Computed values

crystal, symmetry, system, method, density of electronic states g(E) within roughly 0.4 eV on either side of the Fermi level [states/eV per atom]
Pt3GaO8, R-3m, "Ga_i^{×}, periodic cell with 24 atoms", r2SCAN+D3(BJ), 0.339
La2AuCu4Si3, C222, "Sb_Si (4-fold site), 1 out of 9", DFT (PBEsol), 0.437
Si2C, Cm, -, hybrid DFT (HSE06), 0.087
Zr3GeN, Cmcm, "O_N, 1 out of 6", DFT (r2SCAN), 0.415